Calculated properties

Compound  Functional  Remark  Bond dissociation enthalpy, ΔH_298 [kJ/mol]  Gibbs free energy of reaction at 298 K and 1 bar [kJ/mol]  Gibbs free energy of reaction at 500 K and 1 bar [kJ/mol]  Gibbs free energy of reaction at 700 K and 1 bar [kJ/mol]
gas-phase reaction Sn(NMe2)4 → Sn(NMe2)3 + NMe2  ωB97M-V//PBE0-D3(BJ)  not checked against measurements  238.3  178  135  92
the gas-phase reaction AgCl(PEt3) → AgCl + PEt3  ωB97M-V//PBE0-D3(BJ)  not checked against measurements  179.3  133  99  65